Q: What does HISS give for an O vacancy near the interface between monoclinic HfO$_{2}$(001) and amorphous SiO$_{2}$, HfO$_{2}$ on top (2.5 Å from interface 1 on the m-HfO$_{2}$ side, 4-fold Hf-coordinated site) (remark: one site in one model; shallow levels aren't counted)?
A: The favoured charge state with the Fermi level at the valence band edge of monoclinic HfO$_{2}$ is 2 e and the lowest-energy charge state with E$_{F}$ at the CBM of monoclinic HfO$_{2}$ is -2 e.